Simulation summary

[DFT-r2SCAN] Ta-Ni-Bi compound TaNi4Bi (P4/nmm), (001) surface plane, spin-restricted: surface energy = 0.12 J/m²
[DFT-r2SCAN] MgZnGaSbN4(001) surface (Pc) (remark: may be polar): surface energy = 1.44 J/m²
[DFT-r2SCAN] Na7EuBe8SiO4(AsO4)7(011) surface (P1) (remark: may be polar): surface energy = 0.74 J/m²
[DFT-r2SCAN] RhSiP (Pmn21), (100) surface: surface energy = 1.51 J/m²
[DFT-r2SCAN] zirconium nickel silicide ZrNi4Si2 (P4_2/mnm), (211) surface plane, spin-restricted: surface energy = 2.15 J/m²
[r2SCAN+rVV10] terbium bismuth telluride TbBiTe (P4/nmm), (110) surface plane: surface energy = 0.70 J/m²
[DFT-r2SCAN] Ir-Ga compound Ir15Ga16 (R-3m), (0001) surface plane: surface energy = 1.22 J/m²
[DFT-r2SCAN] zinc hafnium osmium oxide Zn15Hf16OsO48 (R3), (01-12) surface plane: surface energy = 1.36 J/m²
[DFT-r2SCAN] B2 nickel monoaluminide(110) surface (Pm-3m), spin-restricted: surface energy = 1.78 J/m²
[r2SCAN+D4] hafnium titanium telluride HfTiTe (P4/nmm), (001) surface plane: surface energy = 0.17 J/m²
[r2SCAN+rVV10] KAg2SbS4(001) surface (I-42m) (remark: may be polar): surface energy = 0.72 J/m²
[DFT-r2SCAN] Co2ZrAl (Fm-3m), (110) surface: surface energy = 2.22 J/m²
[DFT-r2SCAN] magnesium hafnium oxide Mg3Hf5O13 (P1), (10-1) surface plane: surface energy = 1.49 J/m²
[DFT-r2SCAN] RbMoSbO6(011) surface (Ima2), different surface termination (remark: perhaps lowered by a distortion): surface energy = 0.74 J/m²
[DFT-r2SCAN] Cs2Li2CuGaS4(103) surface (Ibam): surface energy = 0.42 J/m²
[DFT-r2SCAN] La2Mn3O9 (C2/m), (20-1) surface (remark: may be polar): surface energy = 1.27 J/m²
[DFT-r2SCAN] Ba2Zr2CdAl7 (P-3m1), (0001) surface: surface energy = 0.25 J/m²
[DFT-r2SCAN] Ca2CO4(011) surface (Pnma): surface energy = 0.83 J/m²
[r2SCAN+D4] BiHgO2Cl (C2/c), (130) surface: surface energy = 0.37 J/m²
[DFT-r2SCAN] aluminum fluoride Al3F11 (I4_1/amd), (001) surface plane (remark: perhaps lowered by a distortion): surface energy = 1.94 J/m²
[r2SCAN+rVV10] magnesium hafnium selenide Mg2Hf3Se8 (P2_13), (100) surface plane: surface energy = 0.45 J/m²
[DFT-r2SCAN] hafnium tantalum phosphide HfTaP2 (Pmmn), (110) surface plane: surface energy = 1.59 J/m²
[DFT-r2SCAN] silver hafnium titanium selenide AgHfTi2Se6 (P-31m), (2-1-11) surface plane: surface energy = 0.38 J/m²
[DFT-r2SCAN] AcRh2Si2 (I4/mmm), (001) surface: surface energy = 1.20 J/m²
[DFT-r2SCAN] nickel telluride Ni2Te (P4/nmm), (102) surface plane, spin-restricted: surface energy = 0.27 J/m²
[DFT-r2SCAN] barium manganese oxide BaMnO2 (P3_121), (11-21) surface plane: surface energy = 0.91 J/m²
[DFT-r2SCAN] WIrPt2 (I-4m2), (114) surface: surface energy = 2.49 J/m²
[DFT (LDA)] MoTe (P63/m), (52-70) surface: surface energy = 0.05 J/m²
[DFT-r2SCAN] lanthanum iridium oxide La4IrO7 (C2/m), (20-1) surface plane: surface energy = 0.73 J/m²
[r2SCAN+rVV10] cobalt tantalum telluride CoTaTe2 (Pmna), (010) surface plane: surface energy = 0.20 J/m²
[DFT-r2SCAN] Cr2VBO6 (P21/c), (210) surface: surface energy = 1.78 J/m²
[DFT-r2SCAN] tantalum niobium oxide TaNb2O6 (P-42_1m), (110) surface plane: surface energy = 1.22 J/m²